{"compound": "disilicon dinitride oxide", "space_group": "Cmc2₁", "system": "P–H complex (P(Si)–Hᵢ)", "method": "r²SCAN", "remark": "P_Si–H_i(+2) is lower with its parts further apart", "metastable transition level above valence band (+2/+1) [eV]": 2.58}
{"compound": "yttrium cyanamide", "space_group": "C2/m", "system": "substitutional Hf impurity at the Y site (Hf(Y))", "method": "DD-RSH-CAM", "transition level above valence band (+1/-1) [eV]": 4.15, "transition level below conduction band (+1/-1) [eV]": 0.39}
{"compound": "silver zinc iodide", "space_group": "Pmn2₁", "system": "(110) slab, Zn termination above I, from the bulk band edges", "method": "HSE06", "ionization energy [eV]": 6.52}
{"compound": "AgPtB", "space_group": "R3̄m", "system": "(101̄1) slab, Ag termination above B", "method": "r²SCAN", "outer atoms move out from slab middle (Ag) [Å]": -0.18}
{"compound": "HgMgSe₂", "space_group": "P3m1", "system": "substitutional Li impurity at the Mg site (Li(Mg)), in the growth that favours it most", "method": "r²SCAN+rVV10 with HSE06 band edges", "formation energy with Fermi level at valence band top (charge 0) [eV]": 0.81, "formation energy with Fermi level at valence band top (charge -1) [eV]": 0.87}
{"compound": "LiGaBr4", "space_group": "P21/c", "system": "(13-3) surface, ending in 0.5 Br (out of LiGaBr4) over half a plane of LiGaBr4, LiGaBr3.5 (out of LiGaBr4) and LiGaBr4", "method": "r²SCAN+rVV10", "tensile surface stress averaged over directions [N/m]": 0.0}
{"compound": "anatase titanium(IV) oxide", "system": "F–Y complex (F(O)–Y(Ti))", "method": "r²SCAN", "lowest energy found relative to the nearest pair (charge 0, 3.87 Å apart) [eV]": 0.46, "lowest energy found relative to the nearest pair (charge 0, 4.24 Å apart) [eV]": 0.44, "lowest energy found relative to the nearest pair (charge 0, 4.27 Å apart) [eV]": 0.13}
{"compound": "In₂BiSe₄", "space_group": "P4/nnc", "system": "substitutional Sb impurity at the Se site (Sb(Se)), in the growth that favours it most", "method": "r²SCAN+rVV10 with HSE06 band edges", "formation energy with Fermi level in mid gap [eV]": 0.78}
{"compound": "wurtzite ZnO", "space_group": "P63mc", "system": "Sn on Zn's site next to interstitial H", "method": "HSE06", "remark": "Sn_Zn–H_i(+3) is lower with its parts further apart", "net spin moment (charge +3) [μB]": 0}
{"compound": "monoclinic dysprosium sesquioxide", "system": "substitutional N impurity at the O site (N(O)), site 2a at 0 0 0", "method": "r²SCAN with HSE06 band edges", "remark": "further charges may be stable; 4f levels left out", "transition level above valence band (+3/0) [eV]": 1.30, "transition level below conduction band (+3/0) [eV]": 4.26, "transition level above valence band (0/-1) [eV]": 2.04, "transition level below conduction band (0/-1) [eV]": 3.52}
{"compound": "AgInCr4Se8", "space_group": "F-43m", "system": "(110) surface, ending in Cr over 2 Se, from the bulk band edges", "method": "r²SCAN", "electron affinity [eV]": 5.06}
{"compound": "monoclinic ZrO2", "space_group": "P21/c", "system": "F on O's site next to interstitial F", "method": "HSE06", "remark": "F_O–F_i(+2) can rearrange into a lower defect; F_O–F_i can rearrange into a lower defect; shallow levels aren't counted", "highest stable charge [e]": 2}
{"compound": "ScV₀.₅P₀.₅O₄", "space_group": "I4₁/amd", "system": "random solid solution", "method": "r²SCAN", "formation energy [eV/atom]": -3.15}
{"compound": "tetragonal dimagnesium titanate", "system": "Mg-site vacancy (V(Mg)), site 4a at 0 0.25 0", "method": "r²SCAN with HSE06 band edges", "unpaired electrons (charge +3)": 1, "unpaired electrons (charge +2)": 0.00, "unpaired electrons (charge +1)": 1, "unpaired electrons (charge 0)": 0.00, "unpaired electrons (charge -1)": 1, "unpaired electrons (charge -2)": 0.00}
{"compound": "Ag₂ZrSe₂O₆F₂", "space_group": "Cmce", "system": "F-site vacancy (V(F)), site 8f at 0 0.15 0.39, in equilibrium with the phases into which the crystal would decompose", "method": "r²SCAN with HSE06 band edges", "formation energy with Fermi level at valence band top (charge +1) [eV]": -0.55, "formation energy with Fermi level at valence band top (charge 0) [eV]": 2.33, "formation energy with Fermi level at valence band top (charge -1) [eV]": 4.41}
{"compound": "TiLuSi", "space_group": "P4/nmm", "system": "(100) slab, TiLuSi termination above TiLuSi", "method": "r²SCAN", "outer atoms move out from slab middle (Lu) [Å]": -0.05, "outer atoms move out from slab middle (Ti) [Å]": -0.05, "outer atoms move out from slab middle (Si) [Å]": -0.13}
{"compound": "Cu₃PSe₂S₂", "space_group": "Pmn2₁", "system": "substitutional Cl impurity at the S site (Cl(S)), in the growth that favours it most", "method": "r²SCAN with HSE06 band edges", "formation energy with Fermi level at valence band top (charge -1) [eV]": 1.66}
{"compound": "monoclinic sodium metathioantimonite", "space_group": "C2/c", "system": "S antisite on the Sb site (S(Sb))", "method": "r²SCAN with HSE06 band edges", "remark": "further charges may be stable", "zero phonon line (electron capture at charge +1) [eV]": 1.40, "relaxation energy (electron capture at charge +1) [eV]": 1.08, "mean phonon energy (electron capture at charge +1) [meV]": 14, "lower bound on the Huang Rhys factor (electron capture at charge +1)": 76.8, "classical barrier to nonradiative capture (electron capture at charge +1) [eV]": 0.02}
{"compound": "NiBi3", "space_group": "Pnma", "system": "dilute Cu solute", "method": "r²SCAN+rVV10", "remark": "it replaces Bi", "heat of solution at saturation [eV]": 0.61, "change of volume [Å³ per solute atom]": -6.2}
{"compound": "InPd₂Sr₅", "space_group": "I4/mcm", "system": "(101) slab, Sr termination above Sr and Pd", "method": "r²SCAN", "work function [eV]": 2.34}
{"compound": "GeS0.896Se0.104", "space_group": "Pnma", "system": "random alloy", "method": "r²SCAN+rVV10", "volume [Å³/atom]": 21.4}
{"compound": "AgBaSb", "space_group": "P6₃/mmc", "system": "Ag-site vacancy (V(Ag))", "method": "r²SCAN+rVV10 with HSE06 band edges", "transition level above valence band (0/-1) [eV]": 0.01, "transition level below conduction band (0/-1) [eV]": 0.50}
{"compound": "Ba₂GeP₂", "space_group": "P2₁/c", "system": "H interstitial defect (Hᵢ), in the growth that favours it most", "method": "r²SCAN+rVV10 with HSE06 band edges", "remark": "further charges may be stable", "formation energy with Fermi level in mid gap [eV]": 1.11}
{"compound": "triclinic cupric tungstate", "system": "(101) slab, O termination above O, from the bulk band edges", "method": "HSE06", "ionization energy [eV]": 9.38}